Sm-doped polar orthorhombic HfO$_2$ (Pca2₁) with Sm on 6.25% of cation sites and charge-compensating vacancies on 1.56% of O sites (zero external stress, single Hf$_{30}$Sm$_2$O$_{63}$ SQS cell, concerted ferroelectric switching by O migration across the cation layers via Pbcm) was studied in DFT-PBEsol (remark: not checked against measurements), where its switching barrier equals 157.7 meV per formula unit, its energy of the reversed state relative to the start, with the dopants left in place equals 3.9 meV per formula unit and its spontaneous polarization (half the charge switched along c) equals 66.8 μC/cm².
polar o-ZrO$_2$ co-doped with cation-site Y (12.5%) and anion-site F (6.25%) (stress-free, one Zr$_{28}$Y$_4$O$_{60}$F$_4$ SQS, homogeneous ferroelectric reversal along the tetragonal-mediated path) was studied in DFT (LDA) (remark: not checked against measurements; the tetragonal structure is distorted), where its switching barrier equals 57.3 meV per formula unit, its energy of the reversed state relative to the start, with the dopants left in place equals 18.2 meV per formula unit and its spontaneous polarization (half the charge switched along c) equals 49.2 μC/cm².
polar orthorhombic (Pca21) HfO2 with Al on 12.5% of the cation sites, Ge on 6.25% of the cation sites and compensating vacancies on 3.12% of the O sites (stress-free, one quasi-random Hf26Al4Ge2O62 cell, lowest unconstrained path found for polarization reversal in 32 formula units) was studied in DFT (LDA) (remark: not checked against measurements; the polar phase is strongly distorted), where its switching barrier equals 25.4 meV per formula unit.
In- and Nb-codoped o-ZrO$_2$ (Pca2₁), In at 12.5% and Nb at 12.5% of the cation sublattice (unstressed, a single quasi-random Zr$_{24}$In$_4$Nb$_4$O$_{64}$ supercell, uniform P reversal in which polar and spacer layers trade places) was studied in DFT (LDA) (remark: not checked against measurements), where its switching barrier equals 38.6 meV per formula unit, its energy of the reversed state relative to the start, with the dopants left in place equals 0.6 meV per formula unit and its spontaneous polarization (half the charge switched along c) equals 56.5 μC/cm².